{"formula": "AuBa2IO2", "sg": "R-3m", "xc": "DFT-PBEsol", "effective mass of electrons [m₀]": 0.59}